Computed values

Formula & Space group & Case & Theory & Remark & Result \\
\hline
β-Ga$_{2}$O$_{3}$ & C2/m, #12 & beryllium substitutional on gallium neighboring a lithium substitutional on gallium, in its lowest form at each charge & HSE06 hybrid DFT & the supercell may bias an open shell's anisotropy; not checked against measurements & algebraically smallest eigenvalue of P$_{ij}$, the elastic dipole tensor, in the -2 charge state with E$_{F}$ at the valence-band edge (positive if the crystal expands) -5.7 eV; P$_{2}$ (principal elastic dipole components ordered P$_{1}$ ≤ P$_{2}$ ≤ P$_{3}$, positive = expansive), q = -2, E$_{F}$ = E$_{VBM}$ -3.4 eV; P$_{1}$ in the -2 charge state for E$_{F}$ = E$_{v}$ (elastic dipole principal values ordered P$_{1}$ ≥ P$_{2}$ ≥ P$_{3}$, positive for dilatation of the crystal) -0.5 eV \\
cubic Sc$_{2}$O$_{3}$ & - & magnesium substitutional on scandium neighboring an oxygen vacancy, in its lowest form at each charge & DD-r2SCAN & not checked against measurements & algebraically smallest eigenvalue of P$_{ij}$, the elastic dipole tensor, in the +1 charge state with E$_{F}$ at the valence-band edge (positive if the crystal expands) -3.1 eV; P$_{2}$ (principal elastic dipole components ordered P$_{1}$ ≤ P$_{2}$ ≤ P$_{3}$, positive = expansive), q = +1, E$_{F}$ = E$_{VBM}$ -0.4 eV; P$_{1}$ in the +1 charge state for E$_{F}$ = E$_{v}$ (elastic dipole principal values ordered P$_{1}$ ≥ P$_{2}$ ≥ P$_{3}$, positive for dilatation of the crystal) 2.0 eV \\
alpha-quartz SiO2 & P3221 & Mg on Si's site next to interstitial K, in its lowest form at each charge & HSE06 hybrid DFT & depends on the cell's size; not checked against measurements & algebraically smallest eigenvalue of P$_{ij}$, the elastic dipole tensor, in the -1 charge state with E$_{F}$ at the valence-band edge (positive if the crystal expands) 1.7 eV; P$_{2}$ (principal elastic dipole components ordered P$_{1}$ ≤ P$_{2}$ ≤ P$_{3}$, positive = expansive), q = -1, E$_{F}$ = E$_{VBM}$ 10.1 eV; P$_{1}$ in the -1 charge state for E$_{F}$ = E$_{v}$ (elastic dipole principal values ordered P$_{1}$ ≥ P$_{2}$ ≥ P$_{3}$, positive for dilatation of the crystal) 20.3 eV \\
ZB GaAs & - & sulfur interstitial, in the lowest form on its migration path & GGA-PBEsol & the same calculation in r2SCAN missed its lab check & lowest principal value of the force dipole tensor at defect charge q = 0 (positive when it dilates the crystal) 4.0 eV; middle principal value of the elastic dipole tensor P$_{ij}$ at q = 0 (positive = expands the crystal) 5.8 eV; largest principal value of the elastic dipole tensor in charge state 0 (positive for lattice expansion) 18.6 eV \\
Si2N2O & Cmc21 & interstitial Be, in the lowest form on its migration path & r2SCAN meta-GGA & a rival form or path lies close; not checked against measurements & algebraically smallest eigenvalue of P$_{ij}$, the elastic dipole tensor, in the +2 charge state with E$_{F}$ at the valence-band edge (positive if the crystal expands) -10.4 eV; P$_{2}$ (principal elastic dipole components ordered P$_{1}$ ≤ P$_{2}$ ≤ P$_{3}$, positive = expansive), q = +2, E$_{F}$ = E$_{VBM}$ -1.9 eV; P$_{1}$ in the +2 charge state for E$_{F}$ = E$_{v}$ (elastic dipole principal values ordered P$_{1}$ ≥ P$_{2}$ ≥ P$_{3}$, positive for dilatation of the crystal) -0.2 eV \\
alpha-Al2O3 & R-3c & Ga on Al's site next to interstitial O, in its lowest form at each charge & DD-r2SCAN & not checked against measurements & lowest principal value of the force dipole tensor at defect charge q = 0 (positive when it dilates the crystal) 13.7 eV; middle principal value of the elastic dipole tensor P$_{ij}$ at q = 0 (positive = expands the crystal) 16.5 eV; largest principal value of the elastic dipole tensor in charge state 0 (positive for lattice expansion) 23.5 eV \\
rutile GeO2 & P42/mnm & Os on Ge's site, in its lowest form at each charge & HSE06 hybrid DFT & the supercell may bias an open shell's anisotropy; not checked against measurements & lowest principal value of the force dipole tensor at defect charge q = 0 (positive when it dilates the crystal) 4.3 eV; middle principal value of the elastic dipole tensor P$_{ij}$ at q = 0 (positive = expands the crystal) 8.3 eV; largest principal value of the elastic dipole tensor in charge state 0 (positive for lattice expansion) 15.3 eV \\
baddeleyite-type HfO$_{2}$ & - & aluminum substitutional on hafnium neighboring a tungsten substitutional on hafnium, in its lowest form at each charge & DD-r2SCAN & the supercell may bias an open shell's anisotropy; not checked against measurements & lowest principal value of the force dipole tensor at defect charge q = 0 (positive when it dilates the crystal) -25.9 eV; middle principal value of the elastic dipole tensor P$_{ij}$ at q = 0 (positive = expands the crystal) -11.8 eV; largest principal value of the elastic dipole tensor in charge state 0 (positive for lattice expansion) -6.4 eV \\
zinc-blende AlAs & - & titanium substitutional on aluminum neighboring an aluminum vacancy, in the lowest form on its migration path & GGA-PBEsol & not checked against measurements & algebraically smallest eigenvalue of P$_{ij}$, the elastic dipole tensor, in the -2 charge state with E$_{F}$ at the valence-band edge (positive if the crystal expands) -7.0 eV; P$_{2}$ (principal elastic dipole components ordered P$_{1}$ ≤ P$_{2}$ ≤ P$_{3}$, positive = expansive), q = -2, E$_{F}$ = E$_{VBM}$ -5.7 eV; P$_{1}$ in the -2 charge state for E$_{F}$ = E$_{v}$ (elastic dipole principal values ordered P$_{1}$ ≥ P$_{2}$ ≥ P$_{3}$, positive for dilatation of the crystal) -4.8 eV \\
cubic Y2O3 & Ia-3 & interstitial La, in the lowest form on its migration path & GGA-PBEsol & not checked against measurements & algebraically smallest eigenvalue of P$_{ij}$, the elastic dipole tensor, in the +3 charge state with E$_{F}$ at the valence-band edge (positive if the crystal expands) 16.1 eV; P$_{2}$ (principal elastic dipole components ordered P$_{1}$ ≤ P$_{2}$ ≤ P$_{3}$, positive = expansive), q = +3, E$_{F}$ = E$_{VBM}$ 16.7 eV; P$_{1}$ in the +3 charge state for E$_{F}$ = E$_{v}$ (elastic dipole principal values ordered P$_{1}$ ≥ P$_{2}$ ≥ P$_{3}$, positive for dilatation of the crystal) 16.7 eV \\
zinc-blende ZnS & F-43m & Al on Zn's site next to Al on Zn's site, in its lowest form at each charge & r2SCAN meta-GGA & not checked against measurements & lowest principal value of the force dipole tensor at defect charge q = 0 (positive when it dilates the crystal) -1.4 eV; middle principal value of the elastic dipole tensor P$_{ij}$ at q = 0 (positive = expands the crystal) 1.6 eV; largest principal value of the elastic dipole tensor in charge state 0 (positive for lattice expansion) 1.9 eV \\
4H-SiC & - & titanium substitutional on silicon neighboring a silicon vacancy, in its lowest form at each charge & r2SCAN meta-GGA & not checked against measurements & algebraically smallest eigenvalue of P$_{ij}$, the elastic dipole tensor, in the -2 charge state with E$_{F}$ at the valence-band edge (positive if the crystal expands) 7.2 eV; P$_{2}$ (principal elastic dipole components ordered P$_{1}$ ≤ P$_{2}$ ≤ P$_{3}$, positive = expansive), q = -2, E$_{F}$ = E$_{VBM}$ 11.2 eV; P$_{1}$ in the -2 charge state for E$_{F}$ = E$_{v}$ (elastic dipole principal values ordered P$_{1}$ ≥ P$_{2}$ ≥ P$_{3}$, positive for dilatation of the crystal) 15.8 eV \\
wurtzite ZnO & P63mc & Ag on Zn's site next to N on O's site, in its lowest form at each charge & r2SCAN meta-GGA & not checked against measurements & algebraically smallest eigenvalue of P$_{ij}$, the elastic dipole tensor, in the +2 charge state with E$_{F}$ at the valence-band edge (positive if the crystal expands) 17.5 eV; P$_{2}$ (principal elastic dipole components ordered P$_{1}$ ≤ P$_{2}$ ≤ P$_{3}$, positive = expansive), q = +2, E$_{F}$ = E$_{VBM}$ 21.9 eV; P$_{1}$ in the +2 charge state for E$_{F}$ = E$_{v}$ (elastic dipole principal values ordered P$_{1}$ ≥ P$_{2}$ ≥ P$_{3}$, positive for dilatation of the crystal) 23.8 eV \\
diamond cubic Si & Fd-3m & Se on Si's site next to Se on Si's site, in its lowest form at each charge & HSE06 hybrid DFT & - & algebraically smallest eigenvalue of P$_{ij}$, the elastic dipole tensor, in the +2 charge state with E$_{F}$ at the valence-band edge (positive if the crystal expands) 1.6 eV; P$_{2}$ (principal elastic dipole components ordered P$_{1}$ ≤ P$_{2}$ ≤ P$_{3}$, positive = expansive), q = +2, E$_{F}$ = E$_{VBM}$ 1.6 eV; P$_{1}$ in the +2 charge state for E$_{F}$ = E$_{v}$ (elastic dipole principal values ordered P$_{1}$ ≥ P$_{2}$ ≥ P$_{3}$, positive for dilatation of the crystal) 18.4 eV \\
cubic diamond (C) & - & substitutional tin neighboring a lattice vacancy, in its lowest form at each charge & r2SCAN meta-GGA & - & algebraically smallest eigenvalue of P$_{ij}$, the elastic dipole tensor, in the -2 charge state with E$_{F}$ at the valence-band edge (positive if the crystal expands) 1.5 eV; P$_{2}$ (principal elastic dipole components ordered P$_{1}$ ≤ P$_{2}$ ≤ P$_{3}$, positive = expansive), q = -2, E$_{F}$ = E$_{VBM}$ 48.0 eV; P$_{1}$ in the -2 charge state for E$_{F}$ = E$_{v}$ (elastic dipole principal values ordered P$_{1}$ ≥ P$_{2}$ ≥ P$_{3}$, positive for dilatation of the crystal) 48.0 eV \\
rhombohedral LaAlO$_{3}$ & - & phosphorus interstitial, in the lowest form on its migration path & r2SCAN meta-GGA & rough, as the host's stress is far from linear; depends on the cell's size; a rival form or path lies close; not checked against measurements & algebraically smallest eigenvalue of P$_{ij}$, the elastic dipole tensor, in the -1 charge state with E$_{F}$ at the valence-band edge (positive if the crystal expands) 28.8 eV; P$_{2}$ (principal elastic dipole components ordered P$_{1}$ ≤ P$_{2}$ ≤ P$_{3}$, positive = expansive), q = -1, E$_{F}$ = E$_{VBM}$ 34.1 eV; P$_{1}$ in the -1 charge state for E$_{F}$ = E$_{v}$ (elastic dipole principal values ordered P$_{1}$ ≥ P$_{2}$ ≥ P$_{3}$, positive for dilatation of the crystal) 51.1 eV \\
baddeleyite (ZrO$_{2}$) & - & carbon substitutional on oxygen neighboring a strontium substitutional on zirconium, in its lowest form at each charge & DD-r2SCAN & not checked against measurements & lowest principal value of the force dipole tensor at defect charge q = 0 (positive when it dilates the crystal) 10.2 eV; middle principal value of the elastic dipole tensor P$_{ij}$ at q = 0 (positive = expands the crystal) 16.6 eV; largest principal value of the elastic dipole tensor in charge state 0 (positive for lattice expansion) 19.4 eV \\
c-BN & - & beryllium substitutional on boron neighboring a magnesium substitutional on boron, in its lowest form at each charge & DD-r2SCAN & not checked against measurements & lowest principal value of the force dipole tensor at defect charge q = 0 (positive when it dilates the crystal) 24.2 eV; middle principal value of the elastic dipole tensor P$_{ij}$ at q = 0 (positive = expands the crystal) 32.6 eV; largest principal value of the elastic dipole tensor in charge state 0 (positive for lattice expansion) 37.0 eV \\
β-Si$_{3}$N$_{4}$ & - & aluminum substitutional on silicon neighboring an aluminum substitutional on silicon, in its lowest form at each charge & DD-r2SCAN & the pair may not be bound; not checked against measurements & algebraically smallest eigenvalue of P$_{ij}$, the elastic dipole tensor, in the -2 charge state with E$_{F}$ at the valence-band edge (positive if the crystal expands) 12.7 eV; P$_{2}$ (principal elastic dipole components ordered P$_{1}$ ≤ P$_{2}$ ≤ P$_{3}$, positive = expansive), q = -2, E$_{F}$ = E$_{VBM}$ 15.3 eV; P$_{1}$ in the -2 charge state for E$_{F}$ = E$_{v}$ (elastic dipole principal values ordered P$_{1}$ ≥ P$_{2}$ ≥ P$_{3}$, positive for dilatation of the crystal) 20.2 eV \\
hexagonal GaN & - & tin substitutional on gallium neighboring a fluorine interstitial, in its lowest form at each charge & r2SCAN meta-GGA & not checked against measurements & lowest principal value of the force dipole tensor at defect charge q = 0 (positive when it dilates the crystal) 16.6 eV; middle principal value of the elastic dipole tensor P$_{ij}$ at q = 0 (positive = expands the crystal) 17.2 eV; largest principal value of the elastic dipole tensor in charge state 0 (positive for lattice expansion) 18.9 eV \\
tetragonal HfSiO$_{4}$ & I4$_{1}$/amd, #141 & fluorine substitutional on oxygen neighboring a lanthanum substitutional on hafnium, in its lowest form at each charge & HSE06 hybrid DFT & the supercell may bias an open shell's anisotropy; not checked against measurements & algebraically smallest eigenvalue of P$_{ij}$, the elastic dipole tensor, in the +1 charge state with E$_{F}$ at the valence-band edge (positive if the crystal expands) 21.7 eV; P$_{2}$ (principal elastic dipole components ordered P$_{1}$ ≤ P$_{2}$ ≤ P$_{3}$, positive = expansive), q = +1, E$_{F}$ = E$_{VBM}$ 27.3 eV; P$_{1}$ in the +1 charge state for E$_{F}$ = E$_{v}$ (elastic dipole principal values ordered P$_{1}$ ≥ P$_{2}$ ≥ P$_{3}$, positive for dilatation of the crystal) 33.6 eV \\
w-AlN & - & hafnium substitutional on aluminum neighboring a hydrogen interstitial, in its lowest form at each charge & DD-r2SCAN & the pair may not be bound; not checked against measurements & algebraically smallest eigenvalue of P$_{ij}$, the elastic dipole tensor, in the +2 charge state with E$_{F}$ at the valence-band edge (positive if the crystal expands) 8.8 eV; P$_{2}$ (principal elastic dipole components ordered P$_{1}$ ≤ P$_{2}$ ≤ P$_{3}$, positive = expansive), q = +2, E$_{F}$ = E$_{VBM}$ 9.5 eV; P$_{1}$ in the +2 charge state for E$_{F}$ = E$_{v}$ (elastic dipole principal values ordered P$_{1}$ ≥ P$_{2}$ ≥ P$_{3}$, positive for dilatation of the crystal) 21.6 eV \\
cuprite Cu$_{2}$O & - & chlorine substitutional on oxygen neighboring a zinc substitutional on copper, in its lowest form at each charge & HSEsol & the supercell may bias an open shell's anisotropy; not checked against measurements & algebraically smallest eigenvalue of P$_{ij}$, the elastic dipole tensor, in the +1 charge state with E$_{F}$ at the valence-band edge (positive if the crystal expands) 14.0 eV; P$_{2}$ (principal elastic dipole components ordered P$_{1}$ ≤ P$_{2}$ ≤ P$_{3}$, positive = expansive), q = +1, E$_{F}$ = E$_{VBM}$ 14.6 eV; P$_{1}$ in the +1 charge state for E$_{F}$ = E$_{v}$ (elastic dipole principal values ordered P$_{1}$ ≥ P$_{2}$ ≥ P$_{3}$, positive for dilatation of the crystal) 17.0 eV \\
wurtzite BeO & P63mc & interstitial Ag, in the lowest form on its migration path & r2SCAN meta-GGA & a rival form or path lies close; the supercell may bias an open shell's anisotropy; not checked against measurements & lowest principal value of the force dipole tensor at defect charge q = 0 (positive when it dilates the crystal) 30.8 eV; middle principal value of the elastic dipole tensor P$_{ij}$ at q = 0 (positive = expands the crystal) 31.2 eV; largest principal value of the elastic dipole tensor in charge state 0 (positive for lattice expansion) 42.0 eV \\
zinc-blende GaP & F$\bar{4}$3m, #216 & cadmium substitutional on gallium neighboring a magnesium substitutional on gallium, in its lowest form at each charge & r2SCAN meta-GGA & not checked against measurements & lowest principal value of the force dipole tensor at defect charge q = 0 (positive when it dilates the crystal) -0.4 eV; middle principal value of the elastic dipole tensor P$_{ij}$ at q = 0 (positive = expands the crystal) 12.1 eV; largest principal value of the elastic dipole tensor in charge state 0 (positive for lattice expansion) 14.4 eV \\
diamond-cubic Ge & Fd$\bar{3}$m, #227 & substitutional sulfur neighboring a lattice vacancy, in its lowest form at each charge & r2SCAN meta-GGA & - & algebraically smallest eigenvalue of P$_{ij}$, the elastic dipole tensor, in the -1 charge state with E$_{F}$ at the valence-band edge (positive if the crystal expands) -14.5 eV; P$_{2}$ (principal elastic dipole components ordered P$_{1}$ ≤ P$_{2}$ ≤ P$_{3}$, positive = expansive), q = -1, E$_{F}$ = E$_{VBM}$ -6.2 eV; P$_{1}$ in the -1 charge state for E$_{F}$ = E$_{v}$ (elastic dipole principal values ordered P$_{1}$ ≥ P$_{2}$ ≥ P$_{3}$, positive for dilatation of the crystal) -1.4 eV \\